DFT results

[r²SCAN] O vacancy with 2 neighboring O replaced by 2 N, near the a-La2O3/a-SiO2 interface, 0.5 Å into the amorphous La2O3 from interface 1 (remark: one site in one model; a metastable level in HSE06; involves a charge at which the stack's own anions bond to each other; the same calculation in HSE06 missed its lab check): ε(+2/+1) − E_VBM, a-La2O3 = 0.83 eV
[r²SCAN] V_O–H complex near the a-La2O3/a-HfO2 interface, 0.5 Å into the amorphous HfO2 from interface 1 (remark: one site in one model; the passivant doesn't stay bonded at the defect; includes a wider rearrangement of the stack; the same calculation in HSE06 missed its lab check): ε(+3/+1) − E_VBM, a-La2O3 = 1.88 eV